Calculated properties

At the DFT-r2SCAN level, In5GaSn [Pbcm] shows a width of the hyperbolic range of photon energy of 0.00 eV, a chroma C* of 0.0, a lightness L* of 95, a redness a* of 0.00, a yellowness b* of 0.0 and a least plasma energy over polarisations of 5.02 eV.
At the DFT-r2SCAN level, La5CuGeS4 [R3m] shows a width of the hyperbolic range of photon energy of 0.00 eV, a chroma C* of 3, a lightness L* of 61, a redness a* of 3, a yellowness b* of 2 and a least plasma energy over polarisations of 2.28 eV.
At the DFT-r2SCAN level, Pt2GaAl2Ge [Pnma] shows a width of the hyperbolic range of photon energy of 0.00 eV, a chroma C* of 32, a lightness L* of 83, a redness a* of 5, a yellowness b* of 32 and a least plasma energy over polarisations of 5.62 eV.
At the DFT-r2SCAN level, Zr3C2Cl2 [P6_3mc] shows a width of the hyperbolic range of photon energy of 0.94 eV, a chroma C* of 11, a lightness L* of 61, a redness a* of 7, a yellowness b* of 9 and a least plasma energy over polarisations of 0.31 eV.
At the r²SCAN+rVV10 level, TmAsS [Pnma] shows a width of the hyperbolic range of photon energy of 0.00 eV, a chroma C* of 14, a lightness L* of 74, a redness a* of -1, a yellowness b* of 14 and a share of sunlight that a flat surface absorbs of 50 %.
According to DFT-r2SCAN, NiPt2In6 [I4/mmm] has a width of the hyperbolic range of photon energy of 0.00 eV, a chroma C* of 8, a lightness L* of 78, a redness a* of 8, a yellowness b* of 2 and a least plasma energy over polarisations of 6.63 eV.
At the DFT-r2SCAN level, Ti2N2F [I4/mmm] shows a width of the hyperbolic range of photon energy of 0.00 eV, a chroma C* of 5, a lightness L* of 48, a redness a* of 5, a yellowness b* of -3 and a least plasma energy over polarisations of 2.70 eV.
At the DFT-r2SCAN level, Ca3LaIr [Pm-3m] shows a width of the hyperbolic range of photon energy of 0.00 eV, a chroma C* of 6, a lightness L* of 77, a redness a* of 0.00, a yellowness b* of -6 and a least plasma energy over polarisations of 2.33 eV.
According to DFT-r2SCAN, GaMo4O6 [P4/mbm] has a width of the hyperbolic range of photon energy of 0.11 eV, a chroma C* of 10, a lightness L* of 66, a redness a* of 10, a yellowness b* of 3 and a least plasma energy over polarisations of 1.58 eV.
According to r²SCAN+rVV10, LiMg4Pd4GeSb3 [Pmm2] has a width of the hyperbolic range of photon energy of 0.00 eV, a chroma C* of 6, a lightness L* of 66, a redness a* of 3, a yellowness b* of -5 and a least plasma energy over polarisations of 2.11 eV.
At the r²SCAN+D4 level, δ-Sb2Te shows a width of the hyperbolic range of photon energy of 0.00 eV, a chroma C* of 0.0, a lightness L* of 94, a redness a* of 0.00, a yellowness b* of 0.0 and a share of sunlight that a flat surface absorbs of 17 %.
According to DFT-r2SCAN, VRu2Rh8Ir [I4/mmm] has a width of the hyperbolic range of photon energy of 0.00 eV, a chroma C* of 2, a lightness L* of 91, a redness a* of 0.00, a yellowness b* of 2 and a least plasma energy over polarisations of 4.59 eV.